Task: estimate the r²SCAN result for interstitial C at the Σ5 (310)[001] symmetric tilt grain boundary in bcc Mo (one C atom per 0.31 nm² of boundary, pulled along its normal at 0 K with the lateral lattice held, 52-site bicrystal 5.2 Å across at its narrowest with boundaries 13 Å apart, strain counted from the clean bicrystal's length).
Answer: distance between the Mo-Mo neighbours that the load stretches most (at the highest stress) 3.42 Å, radius of the largest void, to the nearest nucleus (at the highest stress) 2.3 Å and largest lateral slip between neighbouring atoms (at the highest stress) 0.2 Å